Simulation summary

| compound | method | remark | log10 of the backward rate constant in s⁻¹ (300 °C, per site at unit coverages) |
|---|---|---|---|
| the reaction Si2* → 2 Si* on Si-terminated tetragonal MoSi2(112) | harmonic transition-state theory on r²SCAN+rVV10//rev-vdW-DF2 | the same calculation in rev-vdW-DF2 missed its lab check on barriers; the saddle has no imaginary mode on a rigid slab; the surface itself rearranges | 10.4 |
| MoO(CH2CHCHCH2)* dissociation into MoO* and CH2CHCHCH2* on Mo(110) | harmonic transition-state theory on rev-vdW-DF2 | this method missed its lab check on barriers | 8.4 |